First-principles data

| crystal | space group | case | theory | result |
|---|---|---|---|---|
| potassium silver selenide (K3AgSe) | Pnma | - | r2SCAN+rVV10 | rigidity modulus 4 GPa; Young's modulus 10 GPa |
| Ba-Pd-Au-Al compound Ba3PdAu2Al9 | P4/nmm | - | r²SCAN | rigidity modulus 35 GPa; Young's modulus 89 GPa |
| Mn8Sb16O33 | P1 | - | r2SCAN+U | theoretical density 5.36 g/cm³; energy above the lowest-energy combination of other phases 27 meV per atom |
| Zn12Sn5Si7N24 | C2 | - | r²SCAN | bulk modulus B 185 GPa |
| Sn2B2O7 | C2/m | - | the study of doping limits (r2SCAN, against HSE06's band edges) | p-type doping limit above the VBM 1.64 eV; n-type doping limit below the CBM -0.60 eV |
| sodium barium technetium oxide (NaBa2TcO6) | Fm-3m | - | vdW-DF-cx | theoretical density 5.84 g/cm³ |
| GdHf3Ti7AsO24 | P1 | - | HSE06 | computed E_g 4.7 eV |
| HgHfSe2 | P-3m1 | neutral Se vacancy | r2SCAN+rVV10 | total magnetic moment change ΔM upon vacancy formation 0.00 Bohr magnetons |
| lithium titanium oxide (LiTi5O8) | C2/m | - | r²SCAN | average volume per atom 10 A^3/atom |
| cobalt chromate | Cmcm | - | r2SCAN+U | rigidity modulus 47 GPa; Young's modulus 117 GPa |
| In2Te2Se | R-3m | - | r²SCAN | average volume per atom 31 A^3/atom |
| magnesium nickel rhodium arsenide (Mg4NiRh6As6) | I-4m2 | - | r²SCAN | ΔH_f -0.7 eV atom⁻¹ |
| sodium strontium vanadium oxide (Na2SrV4O12) | P4/nbm | - | HSE06 | ΔH_f -2.5 eV atom⁻¹ |
| Ba4Pb2Ga3Ta3O18(100) | Imm2 | - | r²SCAN | ionization energy 6.0 eV |
| lanthanum tungsten nitride (La6WN8) | Fm-3m | - | r²SCAN | bulk modulus B 136 GPa |
| Mg-Ir-Hg-Al compound Mg2Ir4Hg2Al | I4/mmm | non-spin-polarized | r²SCAN | theoretical density 14.58 g/cm³; cohesive energy per atom 4.28 eV atom⁻¹; DOS at the Fermi level 0.396 per eV per atom |
| AlSi2C2N | Cmc21 | - | HSE06 | K_HSE06 224 GPa; G_HSE06 169 GPa; elastic modulus E at the HSE06 level 404 GPa |
| Sc2Se2S | Fddd | - | r2SCAN+rVV10 | rigidity modulus 39 GPa; Young's modulus 95 GPa |
| Cu15BeB16PSe31 | P1 | - | r2SCANh | theoretical density 5.61 g/cm³; energy above the lowest-energy combination of other phases 30 meV per atom |
| cesium orthovanadate | Pnma | substitutional nitrogen impurity at the oxygen site | the study of a defect in HSE06 (on r2SCAN's structures) | depth of the defect donor level from the conduction band edge (HSE06 hybrid functional) 3.98 eV; E_A − E_VBM of the defect (HSE06) 2.60 eV; deepest defect energy level above the VBM or below the CBM, whichever is closer (DFT-HSE06) 2.60 eV |
| lead zirconium titanium oxide (Pb3ZrTi2O9) | Pmm2 | (110) facet | r²SCAN | surface energy σ 0.9 J/m² |
| BaSrSi2N4(100) | Pbcm | - | r2SCAN+rVV10 | ionization potential (semilocal DFT) 1.24 eV; depth of the conduction band minimum below the vacuum level in semilocal DFT -1.99 eV |
| Co-Ni-Al compound Co3Ni2Al5 | R-3m | - | r²SCAN | bulk modulus B 175 GPa |
| Mg2TiB4F | R-3m | - | r²SCAN | average volume per atom 10 A^3/atom |
| Fe2As | P4/nmm | - | r²SCAN | net spin moment 0.0 μB per atom |
| scandium niobium carbide (Sc3NbC3) | Pm-3m | (100) facet | r²SCAN | surface energy σ 1.4 J/m² |
| ZrTa2B4Bi2 | Immm | - | r²SCAN | ΔH_f -0.5 eV atom⁻¹ |
| tantalum oxyphosphate | P212121 | - | r²SCAN | computed minimum direct energy gap 3.83 eV |
| RbK3AcBi3S8 | R32 | - | r2SCAN+rVV10 | hydrogenic donor ionization energy E_D 7.2 meV; donor Bohr radius 26.1 angstrom; static dielectric constant for point-charge screening 42.4 |
| Ca2MgScAlSiO8 | P21/m | - | r²SCAN | theoretical density 3.14 g/cm³; energy above the lowest-energy combination of other phases 29 meV per atom; cohesive energy per atom 6.27 eV atom⁻¹ |
| titanium indium nitride (Ti2InN) | P-3m1 | - | r²SCAN | ΔH_f -1.1 eV atom⁻¹ |
| SrMgSbF | R-3m | - | HSE06 with spin-orbit coupling where it matters, averaged at 300 K, over all directions | direction-averaged hole mass from HSE06 0.47 m₀ |